Simulation summary

rubidium–barium neutral-atom pair in isolation, lowest electronic state found, relative to the separate atoms
functional: scalar-relativistic CCSD(T)
remark: not checked against measurements
pair interaction energy at an interatomic distance of 2.8 Å: 1.809 eV
pair interaction energy at an interatomic distance of 3 Å: 1.308 eV
pair interaction energy at an interatomic distance of 3.25 Å: 0.916 eV
pair interaction energy at an interatomic distance of 3.5 Å: 0.551 eV
pair interaction energy at an interatomic distance of 3.75 Å: 0.255 eV
pair interaction energy at an interatomic distance of 4 Å: 0.065 eV

lithium–manganese neutral-atom pair in isolation, lowest electronic state found, relative to the separate atoms
functional: scalar-relativistic Hartree-Fock
remark: not checked against measurements
pair interaction energy at an interatomic distance of 2.2 Å: 1.006 eV
pair interaction energy at an interatomic distance of 2.4 Å: 0.472 eV

silver–lanthanum neutral-atom pair in isolation, lowest electronic state found, relative to the separate atoms
functional: scalar-relativistic PBE0
remark: not checked against measurements
pair interaction energy at an interatomic distance of 0.35 Å: 9562.3 eV
pair interaction energy at an interatomic distance of 0.4 Å: 6664.1 eV
pair interaction energy at an interatomic distance of 0.45 Å: 4793.9 eV
pair interaction energy at an interatomic distance of 0.5 Å: 3526.5 eV
pair interaction energy at an interatomic distance of 0.6 Å: 1958.5 eV
pair interaction energy at an interatomic distance of 0.7 Å: 1139.9 eV

an isolated pair of neutral P and Lu atoms, lowest electronic state found, relative to the separate atoms
functional: scalar-relativistic PBE0
remark: not checked against measurements
pair interaction energy at an interatomic distance of 0.25 Å: 9969.1 eV
pair interaction energy at an interatomic distance of 0.3 Å: 6314.8 eV
pair interaction energy at an interatomic distance of 0.35 Å: 4211.7 eV
pair interaction energy at an interatomic distance of 0.4 Å: 2925.5 eV
pair interaction energy at an interatomic distance of 0.45 Å: 2082.8 eV
pair interaction energy at an interatomic distance of 0.5 Å: 1502.4 eV